| Formula | Space group | Method | Result |
|---|---|---|---|
| tetragonal MgCuSn$_{2}$As$_{4}$ | I$\bar{4}$ | r²SCAN+rVV10 | ⟨V$_{Bader}$⟩(Mg) 7.2 Å³; ⟨V$_{Bader}$⟩(Cu) 15.9 Å³; ⟨V$_{Bader}$⟩(Sn) 25.1 Å³; ⟨V$_{Bader}$⟩(As) 32.5 Å³ |
| monoclinic Tl$_{2}$Ti$_{2}$O$_{7}$ | C2/m | DFT (r2SCAN) | ⟨V$_{Bader}$⟩(Tl) 16.5 Å³; ⟨V$_{Bader}$⟩(Ti) 7.9 Å³; ⟨V$_{Bader}$⟩(O) 16.0 Å³ |
| orthorhombic PuOsB$_{4}$ | Pbam | DFT (r2SCAN) | ⟨V$_{Bader}$⟩(Pu) 16.2 Å³; ⟨V$_{Bader}$⟩(Os) 14.7 Å³; ⟨V$_{Bader}$⟩(B) 7.7 Å³ |
| monoclinic K$_{2}$SiS$_{4}$ | C2/m | r²SCAN+rVV10 | ⟨V$_{Bader}$⟩(K) 21.5 Å³; ⟨V$_{Bader}$⟩(Si) 5.8 Å³; ⟨V$_{Bader}$⟩(S) 33.1 Å³ |
| trigonal La$_{3}$In$_{2}$Sn | P$\bar{3}$m1 | DFT (r2SCAN) | ⟨V$_{Bader}$⟩(La) 26.0 Å³; ⟨V$_{Bader}$⟩(In) 34.7 Å³; ⟨V$_{Bader}$⟩(Sn) 38.5 Å³ |
| tetragonal MgHg$_{2}$Cd$_{2}$Se$_{5}$ | I$\bar{4}$m2 | r²SCAN+rVV10 | ⟨V$_{Bader}$⟩(Mg) 6.9 Å³; ⟨V$_{Bader}$⟩(Hg) 27.2 Å³; ⟨V$_{Bader}$⟩(Cd) 22.2 Å³; ⟨V$_{Bader}$⟩(Se) 35.2 Å³ |
| orthorhombic YFeB$_{14}$ | Imma | DFT (r2SCAN) | ⟨V$_{Bader}$⟩(Y) 13.4 Å³; ⟨V$_{Bader}$⟩(Fe) 8.8 Å³; ⟨V$_{Bader}$⟩(B) 7.5 Å³ |
| rhombohedral Tl$_{2}$PbPo$_{2}$ | R$\bar{3}$m | r²SCAN+rVV10 | ⟨V$_{Bader}$⟩(Tl) 31.5 Å³; ⟨V$_{Bader}$⟩(Pb) 29.6 Å³; ⟨V$_{Bader}$⟩(Po) 43.3 Å³ |